{"compound": "interstitial H near the HfO2/GaN(0001) interface", "system": "0.1 Å into GaN from interface 2, N face (000-1) of GaN against HfO2, bonded to 1 N at charge +1 and to 2 Hf at charge -1", "method": "TASK", "remark": "one site in one model; one charge is only metastable; the H stays a proton, with its electrons on the stack's own atoms; the same calculation in HSE06 missed its lab check", "+1/0 trap level above the GaN valence band edge [eV]": 3.42}
{"compound": "nitrogen-vacancy–fluorine complex near the interface of Si3N4-capped polar GaN", "system": "d = 1.4 Å into GaN, interface 1: Ga-polar GaN(0001)/Si3N4", "method": "HSE06", "remark": "one site in one model; a metastable level; this method missed its lab check", "+2/+1 trap level above the GaN valence band edge [eV]": 2.93, "+1/0 trap level above the GaN valence band edge [eV]": 2.31}